Simulation summary

Calculations on the reaction Ru(PhEt)(chd)* → Ru(cyclo[C(CH2CH2)CHCHCHCHCH])(chd)* + H* on Ru(10-15) (PhEt: ethylbenzene, chd: 1,3-cyclohexadiene) with harmonic transition-state theory on optB88-vdW//rev-vdW-DF2 (remark: the same calculation in rev-vdW-DF2 missed its lab check on barriers; a bond is so stretched that an adsorbate may be little more than its pieces; an adsorbate's ring lies on the surface, and has nearly left its metal) yield a log10 of the forward rate constant in s⁻¹ (200 °C) of 7.2, a log10 of the forward rate constant in s⁻¹ (300 °C) of 8.1 and a log10 of the forward rate constant in s⁻¹ (400 °C) of 8.7.
With RPBE on rescaled r2SCAN geometries, we obtain for an added oxygen atom in amorphous Ni55W45 (in one cell, at the highest saddle of the easiest endless path, with nearby atoms Ni 1.85, W 2.04, W 2.05, W 2.07, Ni 2.14, W 2.49 Å away, without zero-point energy) (remark: not checked against measurements; for H in metallic glasses such barriers are mostly above the measured ones; a learned potential made the glass) an activation energy of permeation (per atom, from triplet O2 gas) of 0.07 eV.
With harmonic transition-state theory on RPBE//rev-vdW-DF2, we obtain for HCl* + O* → OH* + Cl* on the aluminum-terminated (100) surface of NiAl (remark: no saddle, as the path falls straight to the products; a reactant or product has no intact minimum) a log10 of the backward rate constant in s⁻¹ (300 °C, per site at unit coverages) of 0.4.
Calculations on Mg on Ga's site next to interstitial Be in wurtzite GaN (P63mc) (charge +1, atom: N with 1 Be at 1.66 Å, 3 Ga at 1.99 to 2.06 Å and 1 Mg at 2.11 Å, 1.7 Å from the defect) with r2SCAN ΔSCF (remark: such values missed their lab check) yield a core-level N 1s binding-energy shift (relative to the perfect crystal) of 0.65 eV, an initial-state part of the N 1s shift (relative to the perfect crystal) of 0.56 eV and a final-state (screening) part of the N 1s shift (relative to the perfect crystal) of 0.09 eV.
Calculations on rupture of the silicon–oxygen bond of the low-k organosilicate model compound Si(CH3)2(OH)-OSi(OH)3 by the HF2⁻ anion in an aqueous medium (microsolvated by 3 extra waters, 1 mol/L etchant, associative route) with ωB97M-V/C-PCM//B3LYP-D4 (remark: this method missed its lab check) yield a Gibbs energy of the reactant complex relative to the separated reactants (25 °C) of -2.9 kJ/mol, a Gibbs energy of the first transition state relative to the separated reactants (Si-F forms, 25 °C) of 60.9 kJ/mol, a Gibbs energy of the intermediate relative to the separated reactants (adduct, 25 °C) of 48.6 kJ/mol and a Gibbs energy of the product complex relative to the separated reactants (25 °C) of 7.3 kJ/mol.
Calculations on the reaction B-O + H2S → B-SH + H-O of one molecule with one B-O bond in borophosphosilicate glass (Si28B6P4O75, B:P:Si = 3:2:14) (attack on the B of one BO3 unit, at a 1.36 Å bond selected for a low-lying product, leaving O shared by 1 B and 1 Si at an angle of 149°) with r2SCAN on r2SCAN+rVV10 geometries (remark: the same calculation in r2SCAN+rVV10 missed its lab check on reaction energies; the glass is a bond-switching model; other bonds change too) yield a reaction energy (from the free gas and the empty glass, negative if favourable) of 0.22 eV.
With harmonic transition-state theory on RPBE//rev-vdW-DF2, we obtain for the elementary step *SiF₂I₂ → *SiFI₂ + *F on the Si/Ti-terminated (131) facet of TiSi₂ (C54 structure, a < b < c) (remark: it probably has a faster way to split; only an estimate, as no saddle converged; a reactant or product has no intact minimum) a log10 of the backward rate constant in s⁻¹ (300 °C, per site at unit coverages) of -6.5.
Calculations on Ge on Al's site next to Zn on Al's site in alpha-Al2O3 (R-3c) (in its lowest form at each charge) with DFT (r2SCAN) (remark: its two charges lie on unlike sites or axes; not checked against measurements) yield a transition level above valence band (+1/0) of 0.19 eV, a pressure coefficient of the transition level's height above the valence band (+1/0) of 2 meV/GPa and a pressure coefficient of the transition level's depth below the conduction band (+1/0) of 48 meV/GPa.